| Formula | System | Method | Remark | Oxygen-17 quadrupolar coupling C_Q [MHz] |
|---|---|---|---|---|
| non-crystalline Ga-Zn oxide of metal composition Ga:Zn = 1:5 | O atom (bonded to 1 Ga and 2 Zn; to 1 Ga and 3 Zn without the defect; 3.01 Å from the defect) at an O vacancy (charge +2; the missing O was bonded to 2 Ga and 1 Zn; nearest metals Zn at 2.3 Å, Ga at 2.9 Å, Ga at 2.9 Å, Zn at 3.0 Å and Zn at 3.2 Å) | HSE06 on r2SCAN geometries | such values missed their lab check; a learned potential made the glass; includes a lasting rearrangement of the glass | 4.32 |
| non-crystalline In-Ga oxide of metal composition In:Ga = 3:1 | O atom (bonded to 4 In at 2.14 to 2.25 Å), pristine, quenched model 6 | r2SCAN with semicore states | such values missed their lab check; a learned potential made the glass | -1.96 |
| amorphous Ga-Zn oxide (Ga:Zn = 1:2) | O atom (bonded to 2 Ga and 1 Zn; 3.81 Å from the defect) at an O vacancy (charge +2; the missing O was bonded to 1 Ga and 2 Zn; nearest metals Zn at 2.1 Å, Zn at 2.1 Å, Ga at 2.5 Å, Zn at 2.9 Å and Zn at 3.3 Å) | HSE06 on r2SCAN geometries | such values missed their lab check; a learned potential made the glass; includes a lasting rearrangement of the glass | 5.80 |
| non-crystalline In-Zn oxide of metal composition In:Zn = 1:2 | O atom (bonded to 4 Zn; 3.51 Å from the defect) at an O vacancy with one H 2.5 Å away (charge -1; as H on metal; the missing O was bonded to 1 In and 3 Zn; the metals nearest to the vacant site are In at 1.6 Å, Zn at 1.8 Å, Zn at 1.8 Å, Zn at 2.1 Å and In at 3.4 Å) | LAK on r2SCAN geometries | such values missed their lab check; a learned potential made the glass; it may ionize in a larger cell; metals trap two of the electrons, and in HSE06 such forms are almost never as stable as charge +1 | -2.37 |